{"formula": "monoclinic BaRh2Si9", "sg": "C2/c", "xc": "HSE06+SOC", "intrinsic thermopower along the most conductive direction at 300 K [μV/K]": 436, "intrinsic thermopower along the most conductive direction at 600 K [μV/K]": 330, "intrinsic thermopower along the most conductive direction at 900 K [μV/K]": 280, "intrinsic S at T = 300 K along the principal axis with the second-largest σ [μV/K]": -358, "intrinsic S at T = 600 K along the principal axis with the second-largest σ [μV/K]": -248, "intrinsic S at T = 900 K along the principal axis with the second-largest σ [μV/K]": -187}
{"formula": "Mg2SnSiAs4", "sg": "I-4", "xc": "HSE06+SOC", "ni(900 K) [per cm³]": 4.9e+14}